unsupported (001) nanosheet comprising 6 cationic layers of t-HfO<sub>2</sub> (P42/nmc), hkl in the 3.6 × 3.6 × 5.2 Å cell setting, 2×1 surface supercell, pristine surfaces by r2SCAN+rVV10 (remark: not checked against measurements; it may have no barrier to the lower form; only metastable) → surface formation energy (mean of both faces) 1.78 J m-2, energy with respect to the bulk monoclinic (P21/c) phase 597.5 meV per cation, relative energy (vs. this slab's lowest-energy structure found) 49 meV per cation, abs. face-to-face vacuum-level offset 0.00 eV
Br atom loss from gaseous MnBr<sub>3</sub> to form MnBr<sub>2</sub> by ωB97M-V//ωB97X-D3(BJ) (remark: not checked against measurements) → bond dissociation energy at 0 K 0.99 eV
pseudomorphic Ta film on V(100) by r2SCAN+rVV10 (remark: this method missed its lab check on wetting; the slab's magnetism may be an artefact) → incremental formation energy per atom of layer 1 vs. unstrained bulk metal (negative values indicate wetting) 0.08 eV, incremental formation energy per atom of layer 2 vs. unstrained bulk metal 0.37 eV, incremental formation energy per atom of layer 3 vs. unstrained bulk metal 0.25 eV, γ(1 ML/substrate) − γ(bare substrate), with μ<sub>metal</sub> = E<sub>bulk</sub> 0.15 J m-2, per-atom atomization energy of the first adsorbed monolayer, to free atoms and the bare substrate 8.22 eV, energy per atom for the first ML to go subsurface, under the outermost substrate layer 0.20 eV
H/Si(001)-(2×1) (fully covered apart from the reacting sites), band of the symmetric Ge-H stretch of GeH3 bonded to Ge (2 modes per cell) at the reacting site after the step Ge2H6(g) → GeH3* + GeH3* (at neighbouring atoms of two dimers in one row (bare Ge and bare Ge)), cell area 2.4 nm² by r2SCAN+rVV10 (remark: the product may have lower forms) → average length of the stretching bonds 1.530 angstrom, interatomic force constant along the bond axis, from the Cartesian Hessian 15.7 eV/Å²
aqueous cleavage of the Si-C bond of Si(OH)3-CH2NH2 (a cluster model of a low-k film, as made or after a plasma) by HF2⁻, microsolvated by 3 extra waters, 1 mol/L etchant, associative route by ωB97M-V/SMD//B3LYP-D4 (remark: this method missed its lab check; B3LYP-D4 and ωB97M-V disagree, so the saddle may be misplaced) → gas-phase electronic energy component of the Gibbs free energy of activation at 25 °C 51.5 kJ/mol, solvation contribution to the Gibbs free energy of activation (implicit solvent, 25 °C) 57.6 kJ/mol, contribution of the zero-point energy change to the free energy of activation at 25 °C -4.8 kJ/mol, ΔH‡_thermal (25 °C, excl. ZPE) -0.1 kJ/mol, −TΔS contribution to ΔG‡ at 25 °C 0.4 kJ/mol
free pair of neutral bromine and ruthenium atoms, μ < 0 if Ru is δ−, lowest-energy electronic solution found by scalar-relativistic r2SCAN → dipole moment at a separation of 0.3 Å -1.93 D, dipole moment at a separation of 0.35 Å -2.16 D, dipole moment at a separation of 0.4 Å 2.64 D, dipole moment at a separation of 0.45 Å -0.26 D, dipole moment at a separation of 0.5 Å -1.66 D, dipole moment at a separation of 0.6 Å -1.67 D
gaseous Sb(NH2)⁻, doublet, anion of: amidoantimony by ωB97X-D3(BJ) → harmonic normal-mode frequency no. 1 of 6 counted from the lowest 477 cm-1, harmonic normal-mode frequency no. 2 of 6 counted from the lowest 582 cm-1, harmonic normal-mode frequency no. 3 of 6 counted from the lowest 809 cm-1, harmonic normal-mode frequency no. 4 of 6 counted from the lowest 1558 cm-1, harmonic normal-mode frequency no. 5 of 6 counted from the lowest 3540 cm-1, harmonic normal-mode frequency no. 6 of 6 counted from the lowest 3633 cm-1
CH<sub>3</sub>CH<sub>2</sub>C adsorbate on the Co/Si-terminated CoSi(100) facet by rev-vdW-DF2 → smallest bond length between C of the adsorbate and Si of the surface 1.82 angstrom, smallest bond length between C of the adsorbate and Co of the surface 2.17 angstrom, intra-adsorbate C–C bond length 1.52 angstrom, longest C-H bond length in the adsorbate 1.14 angstrom
pristine ruthenium (0001) substrate, Cl atom (bonded to 3 Ru of the surface) of reacted WOCl4 (split into Cl3OW (on Ru) and Cl (on Ru)), surface coverage 0.99 nm⁻² by PBEsol ΔSCF on r2SCAN+rVV10 geometries (remark: not checked against measurements; other products may be lower) → Cl 2p3/2 binding energy plus the adsorbate-free surface's work function minus the 2p3/2 binding energy of Cl bonded to W in gaseous WOCl<sub>4</sub> -1.85 eV
surface reaction BF<sub>3</sub>_ads → BF<sub>2</sub>_ads + F_ads on single-crystal Mo(110) by RPBE//rev-vdW-DF2 (remark: not checked against measurements) → reaction energy relative to isolated adsorbed species, without coadsorbate interactions 0.06 eV
AlFI<sub>2</sub>(ads) → AlI<sub>2</sub>(ads) + F(ads) on Al-terminated Al<sub>3</sub>Ti(110) by harmonic transition-state theory on optB88-vdW//rev-vdW-DF2 (remark: the same calculation in rev-vdW-DF2 missed its lab check on barriers) → log10 k<sub>fwd</sub> (s⁻¹) at 200 °C 7.5, log10 k<sub>fwd</sub> (s⁻¹) at 300 °C 8.4, log10 k<sub>fwd</sub> (s⁻¹) at 400 °C 9.1, log10 of the backward rate constant in site⁻¹ s⁻¹ at 300 °C and unit coverages 11.2, reactive sticking coefficient at 300 °C (log10) 0.0
SiCl3 adsorbed on Si-terminated tetragonal MoSi2(112) precovered with 16.9 F per nm², 1.24 nm² cell by RPBE//rev-vdW-DF2 (remark: the same calculation in rev-vdW-DF2 missed its lab check on clean surfaces; the surface itself rearranges; the layer rearranges into a higher form than its reference, and a lower one may exist; an adsorbed state may be short-lived; may include a further rebuilding of the surface) → ΔE<sub>ads</sub> relative to the clean surface (positive = weaker adsorption) 2.40 eV
non-crystalline HfO<sub>2</sub> layer over a non-crystalline InGa<sub>3</sub>Zn<sub>2</sub>O<sub>8</sub> underlayer, Zn atom (bonded to 4 O at 1.99 to 2.02 Å; 1.0 Å into the amorphous InGa3Zn2O8 from the interface) in a stack by HSE06 ΔSCF (remark: atoms' shifts narrowly missed their lab check; one small model of the interface) → Zn 2p core-electron binding energy shift (ΔCEBE), with the a-InGa<sub>3</sub>Zn<sub>2</sub>O<sub>8</sub> interior average set to zero 0.08 eV
4H-silicon carbide, Co incorporated on the Si sublattice, 4H polytype, charge 0, spin 1/2, on the hexagonal site of Si, about Cs symmetry, nucleus: C with 4 Si at 1.87 to 1.89 Å, 4.76 Å from the atom with the most spin by DD-PBE0 on HSE06 geometries (remark: may be spin-contaminated) → isotropic ¹³C hyperfine coupling constant 6.55 MHz, b(¹³C) (where A∥ = a + 2b) 1.01 MHz, N↑ − N↓ in the atom's Voronoi cell 0.009 electrons
amorphous SiO<sub>2</sub> surface with OH at an areal density of 4.1 nm⁻², surface O atom (bonded to Si, and to Hf of the adsorbate; level with the adsorbate-free surface's top heavy atom) beside the adsorbed product of the step (O)2HfCl2* + H2O → (O)2HfCl(OH)* + HCl (earlier: HfCl4 binds at O-H and loses Cl as HCl, then the grafted group loses Cl as HCl to another O-H), surface coverage 0.69 nm⁻² by r2SCAN on r2SCAN+rVV10 geometries (remark: one small patch, and a learned potential made the glass; the surface is metastable, as it has a lower form; the product may have lower forms) → ground-state q<sub>Bader</sub>(O) -1.44 e, QTAIM charge of O in the presence of the core hole, including the hole's charge -0.81 e
gas-phase dissociative ionization e⁻ + ScCp2 → ScCp + Cp⁺ + 2 e⁻ by PBE0-D3(BJ)//ωB97X-D3(BJ) (remark: not checked against measurements) → thermodynamic energy threshold E<sub>thr</sub> at 0 K 12.65 eV